Q: What does PBE0-D3(BJ) give for the gas-phase reaction SiMe3(NMe2) → SiMe3 + NMe2 (remark: not checked against measurements)?
A: The bond dissociation enthalpy at 298 K is 374.0 kJ/mol and the reaction entropy at 298 K and 1 bar is 185 J/(mol K).

Task: estimate the r2SCAN on HSE06 geometries result for a nearest-neighbor B_Si–In_Si pair in diamond cubic silicon [Fd-3m] (charge -1, spin 1/2, about C3v symmetry, nucleus: B with 3 Si at 2.04 Å and 1 In at 2.46 Å, part of the defect and with the most spin) (remark: in a test radical the isotropic part was over 25% off the all-electron value).
Answer: isotropic ¹¹B hyperfine coupling a 44.2 MHz and axial ¹¹B hyperfine coupling b (A∥ = a + 2b) 17.1 MHz

Q: What does r2SCAN give for an O atom (bonded to 1 In and 2 Ga; 3.18 Å from the defect) at an O vacancy (charge 0; the missing O was bonded to 3 In; nearest metals In at 1.7 Å, In at 2.1 Å, In at 2.4 Å, Ga at 2.9 Å and Ga at 3.5 Å) in amorphous InGaZnO4 (cooled at 3 K/ps) (remark: such values missed their lab check; a learned potential made the glass)?
A: The quadrupole coupling C_Q of ¹⁷O is 4.90 MHz and the field-gradient asymmetry η is 0.40.

Task: estimate the r2SCAN with HSE06 band edges result for Se_O in corundum (aluminum oxide) (at the chemical-potential limit giving the lowest formation energy, Δμ(Se) = 0 eV, Δμ(O) = -3.84 eV (elemental references)) (remark: not checked against measurements).
Answer: formation energy with Fermi level at valence band top (charge +1) 3.19 eV, formation energy with Fermi level at valence band top (charge 0) 5.73 eV and formation energy with Fermi level in mid gap 5.73 eV